Simulation summary

| formula | space group | system | method | remark | result | experiment |
|---|---|---|---|---|---|---|
| magnesium sulphide | R3m, no. 160 | sulfur-site fluorine (F_S), site 3a: 0 0 0.53 | HSE06 | - | trap level E_t − E_v (+1/0) 3.73 eV; donor ionization energy (+1/0) 0.80 eV; acceptor ionization energy (0/−1) 3.91 eV; trap depth E_c − E_t (0/−1) 0.62 eV | - |
| Ba2SiSe4 | P21/m, no. 11 | selenium on the silicon site (Se_Si) | r²SCAN+rVV10 with HSE06 band edges | further charges may be stable | free-to-bound emission linewidth at 300 K (electron capture in charge state -1) 0.49 eV | - |
| AgNa3O2 | Ibam, no. 72 | sodium-site calcium (Ca_Na), site 4a: 0 0 0.25 | r²SCAN with HSE06 band edges | - | trap level E_t − E_v (+1/0) 2.08 eV; donor ionization energy (+1/0) 0.20 eV | - |
| cesium nickel tribromide(10-11) surface | P63/mmc, no. 194 | terminated by 0.5 Br (out of 2 Br), with a half layer of Ni, 1.5 Br (out of 2 Br) and CsBr beneath | r²SCAN+U+rVV10 | - | surface energy γ 0.34 J/m^2 | - |
| zinc-blende ZnSe | F-43m | vacancy of Zn next to interstitial H | HSE06 | the host may rearrange around v_Zn–H_i(+1) | trap level E_t − E_v (+1/−1) 0.29 eV; trap depth E_c − E_t (+1/−1) 2.13 eV | - |
| Ir2Si(001) surface | Pnma, no. 62 | Ir-terminated, with Si beneath | r2SCAN | - | work function φ 5.05 eV | - |
| In2Sr3P4 | Pnnm, no. 58 | self-localized electron | r²SCAN+rVV10 | no self-trapped carrier was found | trapping energy 0.00 eV | - |
| 2H-SiC | P63mc | (10-10) surface, ending in SiC over SiC, from the bulk band edges | r2SCAN | - | VBM depth below vacuum 5.81 eV | SiC (cubic, F-43m): ionisation energy = 7 eV (photoemission threshold) |